Computed values

ordered CdBr1.5Cl1.5 (C2)
functional: PBEsol
V/N: 35.3 Å³/atom